First-principles data

1. CdI2-type hafnium disulfide: rVV10 mean atomic volume 23 Å³ per atom
2. Sn3AgNi3 (Cm, #8): PET-OMat-S (machine-learned potential) mean atomic volume 18 Å³ per atom